Simulation summary

r2SCAN meta-GGA gives hexagonal CoTaAs [P-62m, no. 189] a resistivity–mean free path product along the worst axis of 25.0 ×10⁻¹⁶ Ω m².